First-principles data

According to MACE-MPA-0 (machine-learned potential), Ni₃FeS₄ (I4̄2m) has an energy of formation of -0.34 eV/atom. According to PBEsol, HfS (P6₃/mmc) has an energy of formation of -1.57 eV/atom.